First-principles data

r2SCAN run on Mg2AlO5B [Pbam, orthorhombic] finished: bulk modulus = 182 GPa
r2SCAN run on BiSnCo2Hf2 [P-4m2, tetragonal] finished: bulk modulus = 133 GPa
r2SCAN run on Al4Ir [C2/m, monoclinic] finished: bulk modulus = 117 GPa
r2SCAN run on BeZn2SiAsPSe2 [Pmm2] finished: bulk modulus = 78 GPa
r2SCAN run on TaLi3Te4 [I-42m, tetragonal] finished: bulk modulus = 20 GPa
r2SCAN+rVV10 run on Bi3SrBa6F8 [P4mm, tetragonal] finished: bulk modulus = 44 GPa
r2SCAN run on Be4Cu [P21/m, monoclinic] finished: bulk modulus = 137 GPa
r2SCAN run on Nb7Zr [Im-3m, cubic] finished: bulk modulus = 160 GPa